Calculated properties

| Formula | Case | Functional | Remark | e²Qq/h (⁵⁵Mn) [MHz] |
|---|---|---|---|---|
| hexagonal gallium mononitride | manganese-for-gallium substitution neighboring a zinc-for-gallium substitution, charge +1, spin 1, about Cs symmetry, nucleus: Mn with 4 N at 1.75 to 1.83 Å, part of the defect and with the most spin | DD-PBE0 on HSE06 geometries | not checked against measurements | 9.13 |